ordered Mo5Ge1.5Si1.5 (#42), -1.2% uniaxial strain along [100] / SCAN / density of states within about 0.4 eV of the Fermi level: 0.569 states/eV per atom